Simulation summary

r2SCAN ΔSCF on r2SCAN+rVV10 geometries gives a Si atom (in F3Si; bonded to 3 F, and to N of the surface) of reacted SiF4 (split into F3Si (on N and Si) and F (on Si)) on bare β-Si$_{3}$N$_{4}$ (0001) surface (surface coverage 0.67 nm⁻²) (remark: not checked against measurements; the surface is metastable, as it has a lower form; other products may be lower) a core-level Si 2p3/2 binding-energy shift (relative to Si bonded to 4 F in gaseous SiF4) of -1.50 eV, an initial-state part of the Si 2p3/2 shift (relative to Si bonded to 4 F in gaseous SiF4) of 0.61 eV and a final-state (screening) part of the Si 2p3/2 shift (relative to Si bonded to 4 F in gaseous SiF4) of -2.11 eV.

r2SCAN ΔSCF on r2SCAN+rVV10 geometries predicts that a Si atom (in Cl3Si; bonded to 3 Cl, and to Zn of the surface) of the adsorbed product of the step SiCl3* → SiCl2* + Cl* (earlier: Si2Cl6 dissociates at its bond to SiCl3; SiCl3 = trichlorosilyl) on bare wurtzite ZnO(10-10) (coverage 0.75 per nm²) (remark: not checked against measurements; the product may have lower forms) has a core-level Si 2p3/2 binding-energy shift (relative to Si bonded to 3 Cl and Si in gaseous Si2Cl6) of -2.12 eV, an initial-state part of the Si 2p3/2 shift (relative to Si bonded to 3 Cl and Si in gaseous Si2Cl6) of -0.99 eV and a final-state (screening) part of the Si 2p3/2 shift (relative to Si bonded to 3 Cl and Si in gaseous Si2Cl6) of -1.13 eV.

HSE06 ΔSCF on r2SCAN+rVV10 geometries gives a Si atom (in C3H9Si; bonded to 3 C, and to O of the surface) of reacted SiMe3(NMe2) (split into C3H9Si (on O) and C3H9N (with CH3 from the slab, with no bond to the surface)) on (101)-oriented α-cristobalite SiO$_{2}$ with 4.9 × 10¹⁴ surface OCH$_{3}$ groups/cm² (surface coverage 0.61 nm⁻²) (remark: not checked against measurements; other products may be lower) a core-level Si 2p3/2 binding-energy shift (relative to Si bonded to N and 3 C in gaseous SiMe3(NMe2)) of -0.32 eV.

PBEsol ΔSCF on r2SCAN+rVV10 geometries gives a Si atom (in I3Si; bonded to 3 I, and to O of the surface) of reacted SiI4 (split into I3Si (on Hf and O) and I (on Hf)) on clean m-HfO$_{2}$(-111) (surface coverage 0.76 nm⁻²) (remark: not checked against measurements; other products may be lower) a core-level Si 2p3/2 binding-energy shift (relative to Si bonded to 4 I in gaseous SiI4) of -0.74 eV.